HSE06 run on zinc-blende SiGe [F-43m, cubic], nearest-neighbor F_i–O_i pair, an ordered alloy, charge 0, spin 1/2, about Cs symmetry, nucleus: Ge with 3 Si at 2.38 to 2.40 Å and 1 O at 2.61 Å, with the most spin (remark: this charge is never the stable one; sensitive to the k-mesh) finished: net spin on the atom (in its Voronoi cell) = 0.376 electrons, net s spin on the atom (in its PAW sphere) = 0.025 electrons, net p spin on the atom (in its PAW sphere) = 0.194 electrons, net d spin on the atom (in its PAW sphere) = 0.002 electrons
PBEsol run on perovskite CaTiO3 with 1 W for Ti and 1 Ca vacancy in 8 formula units, lowest arrangement found, stress-free, space group P1, pseudocubic axes a ≤ b ≤ c (remark: the same calculation in PBEsol on the r2SCAN+rVV10 structure missed its lab check) finished: optical permittivity along a = 6.19, optical permittivity along b = 6.08, optical permittivity along c = 6.17
HSE06 ΔSCF on r2SCAN+rVV10 geometries run on fluorine-terminated m-HfO2(001) with a bridging F density of 7.6 nm⁻², surface Hf atom (bonded to 4 O, 2 F and H; 1.1 Å below the adsorbate-free surface's top heavy atom) beside intact adsorbed Si2H6, surface coverage 0.95 nm⁻² (remark: its lab check passed, but had no case like this; one of several forms of this termination; the surface is metastable, as it has a lower form; less sure for a transition metal in a compound) finished: core-level Hf 4f7/2 binding-energy shift (relative to the substrate's own line) = 0.10 eV
rev-vdW-DF2 run on the reaction CH3CCH2* → CH2CCH2* + H* on Al/Cu-terminated η2-CuAl(001) (axes b < c < a) (remark: this method missed its lab check) finished: activation barrier from the adsorbed reactant = 0.73 eV
HISS run on interstitial H in amorphous In2O3 (in cells of 150 atoms), simulation cell of 150 atoms, sample ID 2, Fermi level at the conduction band bottom, energies vs. ½H2 (remark: a learned potential made the glass; the activation energy is too high, to judge by measurements on In-Ga-Zn oxides) finished: lowest formation energy plus long-range migration barrier (charge +1) = -0.02 eV
r2SCAN with HSE06 band edges run on β-yttrium fluoride, Ar_i defect (remark: the carriers may be the host's own; a lower state may be missing; a further charge may be stable) finished: highest stable charge = 0.00 e
G0W0@ωB97X-D3(BJ)//ωB97X-D3(BJ) run on gaseous GeH3(NH2), name: aminogermane finished: binding energy of occupied level 1 (counted from the highest, with levels of like energy grouped) = 10.0 eV, binding energy of occupied level 2 (counted from the highest, with levels of like energy grouped) = 12.4 eV, binding energy of occupied level 3 (counted from the highest, with levels of like energy grouped) = 12.5 eV, binding energy of occupied level 4 (counted from the highest, with levels of like energy grouped) = 13.6 eV, binding energy of occupied level 5 (counted from the highest, with levels of like energy grouped) = 16.6 eV, binding energy of occupied level 6 (counted from the highest, with levels of like energy grouped) = 18.7 eV
PBEsol on rescaled r2SCAN geometries run on tetragonal titanium trialuminide [I4/mmm, tetragonal], cleavage fracture on (101) planes, D0_22 structure, stepped cleavage in a 5.06 × 7.40 Å cell, γ = 73° (remark: not checked against measurements; may be of another magnetic state) finished: relaxed work of separation (both faces together, for the lowest structure found in r2SCAN) = 3.89 J/m²
RPBE on rescaled r2SCAN geometries run on cubic aluminum [Fm-3m, cubic], suspended (111)-oriented film, 0.69 nm in thickness,, 3 atomic layers thick, top surface covered by an ordered chlorine overlayer at 7.3 atoms nm⁻², T = 300 K, current ∥ [10-1] (remark: not checked against measurements; partly reconstructed from the ideal cut; the adsorbed atoms are so close that they probably repel and overlap) finished: ratio to the clean film's ballistic conductance (along the same crystal direction) = 1.13
r2SCAN+rVV10 run on M-phase (P21/c) ZrO2 (001) film with 6 layers of metal ions and vacuum on both sides, dopants in the surface cation layer: 1 Ge for Zr in a bare 2×1 cell of 54 Å² (remark: not checked against measurements; the k-mesh can miss a band edge) finished: ionisation energy (face near the dopants) = 7.88 eV, ionisation energy (far face) = 8.11 eV, electron affinity (face near the dopants) = 3.62 eV, electron affinity (far face) = 3.85 eV, calculated band gap (counting any surface states) = 4.26 eV
HSE06-D3(BJ) on r2SCAN+rVV10 geometries run on parallel bilayer of CdCl2 on GaSe midway between AbbA BcA and AbbA CaB stacking, stacking notation starts at the bottom, capitals mark anions, common in-plane lattice imposed on the layers (remark: not checked against measurements) finished: electrostatic potential step (vacuum above minus below) = 53.9 mV
PBEsol run on Ti diffusion along the Σ5 (310)[001] symmetric tilt grain boundary in fcc Rh (remark: the same calculation in r2SCAN missed its lab check) finished: energy of the substitutional Ti above the most stable state of Ti there = 0.00 eV, energy of the Ti interstitial or interstitialcy above the most stable state of Ti there = 1.10 eV
PBEsol run on wurtzite Al0.75Sc0.25N doped with O (6.25% of anion sites), charge-compensated by cation vacancies (2.08% of cation sites), (0001)-oriented film at +3% epitaxial strain, biaxial, one Al35Sc12N45O3 special quasirandom structure, uniform switching through the hexagonal layered (h-BN-type) phase (remark: not checked against measurements) finished: switching barrier = 76.1 meV per formula unit, energy of the reversed state relative to the start, with the dopants left in place = 7.3 meV per formula unit
harmonic transition-state theory on optB88-vdW//rev-vdW-DF2 run on reaction OH* → H* + O* on Al/Rh-terminated RhAl(110) precovered with 5.9 Al(CH3) per nm², periodic surface cell of 1.01 square nanometres (remark: the same calculation in rev-vdW-DF2 missed its lab check on clean surfaces' barriers; an adsorbed state may be short-lived; the layer rearranges into a higher form than its reference, and a lower one may exist; only an estimate, as no saddle converged) finished: log10 of the backward rate constant in s⁻¹ (300 °C, per site at unit coverages) = 10.1
r2SCAN-D4/SMD//B3LYP-D4 run on the aqueous cleavage of the Si-N bond of Si(CH3)(OH)2-NHSiH3 (a cluster model of SiCN) by HF with H3PO4, 3 further explicit waters, etchant at 1 mol/L, its parts already together, associative path (remark: this method missed its lab check; the change with temperature is unreliable; ωB97M-V's Si-N barriers are far below those from measured etch rates) finished: log10 of the Eyring rate per bond in s⁻¹ (80 °C, 1 mol/L of preassociated etchant) = 7.0, log10 of the Eyring rate per bond in s⁻¹ (160 °C, 1 mol/L of preassociated etchant) = 6.1
PBEsol run on amorphous Mo30Si45C25, melt-quenched (remark: some light atoms bonded to each other; a learned potential made the glass) finished: typical distance from C to the nearest C = 1.87 Å, typical distance from C to the nearest Mo = 2.13 Å, typical distance from C to the nearest Si = 1.92 Å, typical distance from Mo to the nearest Mo = 2.87 Å, typical distance from Mo to the nearest Si = 2.48 Å, typical distance from Si to the nearest Si = 2.45 Å
r2SCAN+rVV10 run on bare Mo(110) surface, C atom (bonded to 3 H and C; one of 6 alike) of intact adsorbed W(NtBu)2(NMe2)2, surface coverage 0.65 nm⁻² (remark: partly dissociated, with a bond stretched by over 18%; at best metastable, as a reacted form is lower) finished: shortest bond length C-H = 1.09 Å, longest bond length C-H = 1.11 Å, bond length C-C = 1.54 Å, height above the adsorbate-free surface's top heavy atom = 3.1 Å
r²SCAN run on amorphous multicomponent oxide with In, Ga and Zn cations in a mole ratio of 1:4:1, Ga atom (bonded to 4 O; 3.98 Å from the defect) at interstitial H (charge +1; as a hydroxyl; nearest metals Zn at 2.4 Å, Ga at 2.6 Å, In at 2.7 Å, Ga at 2.9 Å and Ga at 3.3 Å) (remark: such values missed their lab check; a learned potential made the glass) finished: quadrupole coupling C_Q of ⁷¹Ga = -12.5 MHz, field-gradient asymmetry η = 0.38
r2SCAN on HSE06 geometries run on ZB gallium arsenide, nearest-neighbor B_Ga–Ga_As pair, charge +1, spin 1/2, about Cs symmetry, nucleus: Ga with 3 As at 2.44 to 2.47 Å and 1 Ga at 2.57 Å, 2.57 Å from the atom with the most spin, mean of 2 alike (remark: probably depends on the cell's size; the isotropic part lacks core polarization; in a test radical the isotropic part was over 25% off the all-electron value) finished: isotropic ⁶⁹Ga hyperfine coupling a = 235 MHz, axial ⁶⁹Ga hyperfine coupling b (A∥ = a + 2b) = 40.5 MHz
PBEsol ΔSCF on r2SCAN+rVV10 geometries run on H/Ru(0001) (1 ML, fcc hollow), C atom (bonded to 3 H and N; one of 8 alike) of intact adsorbed Hf(NMe2)4, surface coverage 0.99 nm⁻² (remark: not checked against measurements; partly dissociated, with a bond stretched by over 18%; a bond of the surface opens) finished: core-level C 1s binding-energy shift (relative to C bonded to 3 H and N in gaseous Hf(NMe2)4, a mean over 8 such atoms, after adding the adsorbate-free surface's work function) = -0.60 eV
PBEsol run on hexagonal Zr4Al3 [P6/mmm, hexagonal], Al lattice sites left vacant at random, 14% of Al sites, equivalent to 6.2 per 100 total lattice sites finished: density of states at the Fermi level = 0.67 states/(eV atom)
dielectric-dependent range-separated hybrid r2SCAN run on Zn substituting for Sn next to a S vacancy in free-standing monolayer 1T-SnS2 (remark: one charge is never the lowest in HSE06 (negative U); such values missed their lab check) finished: transition level above valence band (+1/0) = 0.88 eV, transition level below conduction band (+1/0) = 2.70 eV, transition level relative to the vacuum level (+1/0) = -7.14 eV
optB88-vdW//rev-vdW-DF2 run on reaction MoH2Cp2* → MoHCp2* + H* on Mo/Si-terminated tetragonal MoSi2(110) (remark: the same calculation in rev-vdW-DF2 missed its lab check) finished: activation barrier from the adsorbed reactant = 0.34 eV, energy of the transition state relative to the gas-phase reactant = -2.50 eV
ωB97X-D3(BJ) run on transition state for gas-phase ligand exchange between WCl6 and GeH4 to give WHCl5 and GeH3Cl, singlet PES finished: Ge-Cl distance (forming bond) = 2.68 Å, Ge-Cl Mayer bond order (forming bond) = 0.29